Simulation summary

Crystal & Symmetry & Case & Functional & Remark & Result \\
\hline
(11-20) AuCoIn$_{2}$Sb$_{2}$ surface & R-3m, rhombohedral & film thickness 8.9 Å & HSE06 & - & vacuum work function 4.52 eV \\
(010) La$_{5}$Sb$_{6}$Y surface & C2/m, monoclinic & film thickness 20.4 Å & r2SCAN+SOC & doubtful: it includes the strain energy of another functional's geometry & surface energy per unit area 1.01 J m⁻² \\
Cs5F4Cl & C2/m & - & LDA & - & electron effective mass 1.37 m₀ \\
(100) FeIr$_{2}$ surface & C2/m, monoclinic & film thickness 18.6 Å & HSE06 & not the ground state; doubtful & vacuum work function 4.79 eV \\
B$_{2}$CaLaNi$_{6}$Pt$_{2}$ & P6/mmm, hexagonal & neutral Ca-on-Pt antisite, 36-atom host supercell, chemical potentials taken from the elemental phases & HSE06 & doubtful: it includes the strain energy of another functional's geometry & formation energy E$_{f}$ 1.06 eV \\
Fe$_{3}$Ga$_{2}$Ge$_{4}$ & Cmcm, orthorhombic & - & optPBE-vdW & doubtful: it includes the strain energy of another functional's geometry & E$_{f}$ -0.01 eV atom⁻¹ \\
Ge1 La1 O5 Sc1 & C2/c & Ba substituting for La (Ba$_{\mathrm{La}}$), on 1 of 4 sublattice sites & PBEsol & - & total spin magnetic moment of the cell 1 Bohr magnetons; largest on-site spin moment 0.570 Bohr magnetons \\
(010) O$_{4}$PdPtRb$_{2}$ surface & Amm2, orthorhombic & film thickness 7.3 Å & PBEsol & - & DOS within ~0.2 eV of E$_{F}$ 0.776 states/eV per atom \\